Computed values

Crystal  Symmetry  Method  Result
Sb2AsSe2  C2/m  DFT-HSE06  theoretical energy band gap 0.4 eV
GdPd3  Pm-3m  DFT-PBEsol  maximum current spin polarization in any direction (electron–phonon scattering only) 0.00 %; magnitude of the mean spin polarization P of the phonon-limited conductivity 0.00 %; smallest principal value of the phonon-limited resistivity tensor at 300 K 9.83 μΩ cm